DFT results

Pt2CuAu in R-3m by DFT-r2SCAN → density 18.00 g/cm3, formation energy ΔE_cp relative to the most competing phases 33 meV atom⁻¹, cohesive energy 4.75 eV per atom, total density of states (TDOS) at E_F 0.43 per eV per atom
Tl2Cd2TeO6 in C2/m by r²SCAN+rVV10 → density 7.94 g/cm3, formation energy ΔE_cp relative to the most competing phases 47 meV atom⁻¹, cohesive energy 3.61 eV per atom
PdGaGe in F-43m by DFT-r2SCAN → density 7.83 g/cm3, cohesive energy 3.92 eV per atom, total density of states (TDOS) at E_F 0.299 per eV per atom
Li2SrSb2 in I4/mmm by DFT-r2SCAN → density 4.48 g/cm3, formation energy ΔE_cp relative to the most competing phases 13 meV atom⁻¹, cohesive energy 2.89 eV per atom, total density of states (TDOS) at E_F 0.10 per eV per atom
NaSrPd2H4 in P4/mmm by DFT-r2SCAN → density 5.54 g/cm3, formation energy ΔE_cp relative to the most competing phases 19 meV atom⁻¹, cohesive energy 3.01 eV per atom, total density of states (TDOS) at E_F 0.15 per eV per atom
Na4CuAu in I422 by DFT-r2SCAN → density 4.04 g/cm3, cohesive energy 2.00 eV per atom, total density of states (TDOS) at E_F 0.314 per eV per atom
LaAg5 in F-43m by DFT-r2SCAN → density 9.17 g/cm3, cohesive energy 3.23 eV per atom, total density of states (TDOS) at E_F 0.43 per eV per atom
HgO2 in Pnnm by DFT-r2SCAN → density 8.40 g/cm3, formation energy ΔE_cp relative to the most competing phases 313 meV atom⁻¹, cohesive energy 2.01 eV per atom
BAsS4 in I-4 by DFT-r2SCAN → density 2.87 g/cm3, formation energy ΔE_cp relative to the most competing phases 98 meV atom⁻¹, cohesive energy 3.68 eV per atom
ZrSeI2 in C2/m by DFT-PBE → density 3.39 g/cm3, formation energy ΔE_cp relative to the most competing phases 181 meV atom⁻¹, cohesive energy 3.78 eV per atom
CaZnIn2 in I4/mcm by r²SCAN+rVV10 → density 5.95 g/cm3, formation energy ΔE_cp relative to the most competing phases 162 meV atom⁻¹, cohesive energy 2.60 eV per atom, total density of states (TDOS) at E_F 0.48 per eV per atom
CsAg3S2 in P-3m1 by r²SCAN+rVV10 → density 4.98 g/cm3, formation energy ΔE_cp relative to the most competing phases 21 meV atom⁻¹, cohesive energy 3.23 eV per atom
BeSi2P2 in I4_1/amd by DFT-r2SCAN → density 2.43 g/cm3, formation energy ΔE_cp relative to the most competing phases 46 meV atom⁻¹, cohesive energy 4.30 eV per atom
K30CdO16 in Fmmm by DFT-r2SCAN → density 2.50 g/cm3, cohesive energy 2.69 eV per atom
SrAlSi in P6_3/mmc by DFT-r2SCAN → density 3.16 g/cm3, formation energy ΔE_cp relative to the most competing phases 9 meV atom⁻¹, cohesive energy 3.81 eV per atom, total density of states (TDOS) at E_F 0.38 per eV per atom
Rh3H8 in Pm-3m by DFT-r2SCAN → density 7.11 g/cm3, formation energy ΔE_cp relative to the most competing phases -23 meV atom⁻¹, cohesive energy 3.21 eV per atom, total density of states (TDOS) at E_F 0.29 per eV per atom
Li2MgSiS4 in I-4 by DFT-r2SCAN → density 1.99 g/cm3, formation energy ΔE_cp relative to the most competing phases 0 meV atom⁻¹, cohesive energy 4.01 eV per atom
spinel CuIn5S8 by DFT-r2SCAN → density 4.81 g/cm3, formation energy ΔE_cp relative to the most competing phases -7 meV atom⁻¹, cohesive energy 3.56 eV per atom [experiment: Cu0.5In2.5S4 (alloy, spinel, Fd-3m): density = 4.85 g/cm³ (X-ray density)]
Tl3Se2 in R-3m by DFT-r2SCAN → density 8.50 g/cm3, formation energy ΔE_cp relative to the most competing phases 26 meV atom⁻¹, cohesive energy 2.66 eV per atom, total density of states (TDOS) at E_F 0.38 per eV per atom
NaLiZnTe2 in P3m1 by r²SCAN+rVV10 → density 4.53 g/cm3, formation energy ΔE_cp relative to the most competing phases 17 meV atom⁻¹, cohesive energy 2.79 eV per atom
CsGaI3 in P-3m1 by r²SCAN+rVV10 → density 4.46 g/cm3, cohesive energy 2.72 eV per atom
TiPd3 in P6_3/mmc by DFT-r2SCAN → density 10.32 g/cm3, formation energy ΔE_cp relative to the most competing phases 14 meV atom⁻¹, cohesive energy 4.89 eV per atom, total density of states (TDOS) at E_F 0.46 per eV per atom
Zr2Co in I4/mcm by DFT-r2SCAN → density 7.25 g/cm3, total density of states (TDOS) at E_F 0.88 per eV per atom
ScTi2S4Cl3 in P-3 by r²SCAN+D4 → density 2.59 g/cm3, formation energy ΔE_cp relative to the most competing phases 28 meV atom⁻¹